r2SCAN gives the complex formed by a Cl-on-O substitution and a Si-on-Zr substitution (Cl(O)–Si(Zr)) in monoclinic zirconium(IV) oxide (P21/c) (net charge +1, at the O lattice position having 3 Zr atoms 2.05 to 2.16 Å away) a net Bader charge of one zirconium atom located 4.0 Å from the centre of the defect of 2.66 e, a net Bader charge of one oxygen atom located 4.2 Å from the centre of the defect of -1.36 e, a net Bader charge of one oxygen atom located 5.1 Å from the centre of the defect of -1.35 e, a net Bader charge of one oxygen atom located 5.3 Å from the centre of the defect of -1.35 e and a net Bader charge of one oxygen atom located 5.5 Å from the centre of the defect of -1.34 e.